First-principles data

Within dielectric-dependent r²SCAN hybrid on r²SCAN geometries, Hf dopant on the Si lattice site at the Shockley partial with 30° between its line and Burgers vector in silicon (Fd-3m) (Burgers vector 1/6⟨112⟩, line along ⟨110⟩, glide plane (111), core structure: glide set, with its core atoms paired along the line, one defect per 15.4 Å of line) (remark: the same calculation in r2SCAN missed its lab check) is found to have a binding energy to the dislocation in charge state 0 (positive = attractive) of 1.09 eV.
Al interstitial at the C-core 30° basal Shockley partial dislocation in silicon carbide (P63mc) (4H polytype, Burgers vector 1/3⟨1-100⟩, line along ⟨11-20⟩, glide plane (0001), core structure: glide set, with its core atoms paired along the line, one defect per 12.3 Å of line) was studied in dielectric-dependent r²SCAN hybrid on r²SCAN geometries (remark: the same calculation in r2SCAN missed its lab check in Si), where its segregation energy from the bulk (charge state +3) to the dislocation core (charge state +1), Fermi level at mid-gap, sign chosen so that positive means attraction equals 4.70 eV.